Simulation summary

## Co$_{3}$Al$_{2}$Ge (space group Cmmm), same cell size and shape as Co$_{3}$Ga$_{2}$Ge
r2SCAN results
total magnetic moment per atom: 0.28 Bohr magnetons per atom

## ordered Zn$_{0.5}$Cd$_{0.5}$As$_{2}$ (space group P2/m)
HSE06 results
calculated band gap: 0.00 eV

## Sc$_{2}$CuGa$_{3}$ (space group P3m1)
PBEsol+SOC results
density of states N(E) averaged over approximately E$_{F}$ ± 0.2 eV: 0.243 states/eV per atom

## Cs$_{2}$AuAs (space group Cmcm)
HSE06 results
electron effective mass m*: 0.42 m_e

## HfNbN (space group Pmn2$_{1}$)
HSE06 results
volume per atom: 14.2 Å3/atom

## LiScIrSb (space group F-43m)
vdW-DF3-opt1 results
volume per atom: 16.4 Å3/atom

## Sn$_{3}$Ge$_{4}$C (space group P3m1)
PBEsol+D3(BJ) results
density of states N(E) averaged over approximately E$_{F}$ ± 0.2 eV: 0.116 states/eV per atom

## ordered In$_{0.75}$Ga$_{0.25}$P$_{0.5}$Sb$_{0.5}$ (space group R3m)
SevenNet-0 (machine-learned potential) results
formation energy per atom: -0.15 eV/atom

## PdAg (space group Fddd)
HISS results
density of states N(E) averaged over approximately E$_{F}$ ± 0.4 eV: 0.196 states/eV per atom

## Mo$_{3}$S$_{2}$Te$_{4}$ (space group P3m1)
rVV10 results
crystallographic density D$_{x}$: 6.736 g cm⁻³
mean distance to the closest neighbouring atom: 2.635 angstrom
length of lattice vector a: 3.466 angstrom
c-axis lattice parameter: 20.43 angstrom
mean first-shell distance ⟨R⟩ for the Mo site: 2.607 angstrom

## Ba$_{2}$GaTaO$_{6}$ (space group Fm-3m)
r2SCAN+D3(BJ) results
remark: doubtful
electron effective mass m*: 1.22 m_e

## Cd2Br3Cl3 (space group C2)
PBEsol results
electron effective mass m*: 1.09 m_e

## FeIr$_{3}$ (space group P4/mmm)
r2SCAN results
volume per atom: 13.8 Å3/atom

## Co2RuAl3 (space group P4/mmm)
r2SCAN results
volume per atom: 12.0 Å3/atom

## Rb2KNbO4 (space group I-42m)
PBEsol results
m$_{h}$* (harmonic average over directions): 2.924 m_e
isotropic shear modulus μ (Hill approximation): 9.11 GPa
aggregate Young's modulus Y (VRH): 24.95 GPa
C$_{11}$: 39.43 GPa
C$_{12}$: 24.71 GPa

## Ca$_{2}$Zn$_{3}$Al (space group Cm)
HISS results
calculated band gap: 0.00 eV